Calculated properties

| Formula | Space group | System | observed | Method | Remark | Result |
|---|---|---|---|---|---|---|
| Ni2 Se3 | Cmcm | at the lattice parameters of Pd2Se3 | - | r2SCAN meta-GGA | - | theoretical minimum direct band gap 0.413 eV |
| Rh1 Sn1 Te1 | P21/c | - | - | HSE06 hybrid DFT | - | theoretical minimum direct band gap 0.692 eV; median photon energy of the optical transitions 2.586 eV |
| SrCl2 (strontium chloride) | P63/mmc | - | SrCl2 (Fm-3m): band gap = 7.5 eV | GW (G₀W₀@PBE) | - | theoretical minimum direct band gap 6.003 eV |
| SnSi6C7 | Imm2 | - | - | mBJ | - | theoretical minimum direct band gap 1.675 eV |
| C5H14ClN3 | P21/c | at 2 GPa | - | DSH | - | theoretical minimum direct band gap 8.098 eV |
| chalcopyrite CuGaS2 | I-42d | +1.5% uniaxial strain along [100] | unstrained CuGaS2 (chalcopyrite, I-42d): band gap = 2.38 eV (298 K) | evGW@r2SCAN | - | theoretical minimum direct band gap 2.057 eV |
| Al2 Bi1 In8 P8 Sb1 | Pm | biaxially strained by -1% in the (010) plane | - | HSE06 hybrid DFT | - | theoretical minimum direct band gap 0.602 eV |
| YbI2 | Pnnm | +5.4% shear strain between [001] and [100] | - | MS2 | 4f levels left out | theoretical minimum direct band gap 3.892 eV |